* the reaction Hf(NH2)F2* → Hf(NH)F2* + H* on Hf/N-terminated HfN(100): harmonic transition-state theory on rev-vdW-DF2 (remark: this method missed its lab check on barriers; the barrier may be too low, as DFT didn't follow the whole path) log10 of the forward rate constant in s⁻¹ (200 °C) 5.7, log10 of the forward rate constant in s⁻¹ (300 °C) 7.0, log10 of the forward rate constant in s⁻¹ (400 °C) 7.9, log10 of the backward rate constant in s⁻¹ (300 °C, per site at unit coverages) 3.6